Calculated properties

Calculations on interstitial Te in Sc2Te3 (space group Fddd) (in the growth that favours it most) with r²SCAN+rVV10 with HSE06 band edges (remark: further charges may be stable) yield a formation energy with Fermi level in mid gap of 1.89 eV.
With r²SCAN with HSE06 band edges, we obtain for the Nd_Bi defect in BaBiSbO6 (space group P-31c, No. 163) a unpaired electrons outside 4f shells (charge +2) of 0.00, a unpaired electrons outside 4f shells (charge 0) of 0.00, a unpaired electrons outside 4f shells (charge -1) of 1 and a unpaired electrons outside 4f shells (charge -2) of 0.00.
With HSE06, we obtain for interstitial vanadium diffusion in 4H-SiC (space group P6_3mc, No. 186) (q = 0, unpaired electrons: 1) (remark: The lowest form's or the saddle's largest moves, in the smaller cell and then in HSE06, add up to over 0.8 Å, so HSE06's value is less sure) a migration barrier (within the (0 0 1) plane) of 3.07 eV.
With HSE06, we obtain for the (010) surface of BaCa2Si3O9 (space group P-1) (ending in O (out of SiO) over BaO, Si (out of SiO) and O, from the bulk band edges) an electron affinity of 0.99 eV.
Calculations on the (0001) surface plane of C14 MoBe2 (terminated by 3 Be, with Mo beneath and, on the other side, Mo-terminated, with Be beneath) with r2SCAN yield a mean surface energy of 2.97 J/m² and a mean tensile surface stress averaged over directions of 1.9 N/m.
Calculations on the V_O defect in Y2(CO3)3 (space group I2_13, No. 199) with DD-RSH-CAM yield a transition level above valence band (+2/+1) of 4.53 eV, a transition level below conduction band (+2/+1) of 5.92 eV, a transition level above valence band (+1/0) of 5.23 eV, a transition level below conduction band (+1/0) of 5.23 eV, a transition level above valence band (0/-1) of 8.80 eV and a transition level below conduction band (0/-1) of 1.66 eV.
Calculations on the (10-10) surface plane of Ti6Si2P (space group P-62m, No. 189) (Ti-terminated, with Si beneath) with r2SCAN yield a surface energy of 2.52 J/m².
With r2SCAN, we obtain for a dilute Co solute in Zr2Cu (space group I4/mmm) (remark: it replaces Cu; with a chemical potential of -0.38 eV for the replaced atom) a heat of solution from its element of -0.53 eV.
With r2SCAN, we obtain for In_i migration in zinc-blende AlAs (space group F-43m, No. 216) (q = +1) a migration barrier (in all three dimensions) of 0.69 eV.
With r2SCAN, we obtain for the (001) surface of SrZrO3 (space group Pnma) (ending in 2 O over O, from the bulk band edges) an electron affinity of 1.98 eV.
With r²SCAN+U, we obtain for InMoO4 (space group P2_1/c, No. 14) an energy above hull of 26 meV/atom and a density of 6.33 g/cm³.
Calculations on the (110) surface plane of Ca2TaN3 (space group Cmc2_1, No. 36) (N-terminated, with CaTaN beneath, from the bulk band edges) with r2SCAN yield an electron affinity of 0.69 eV.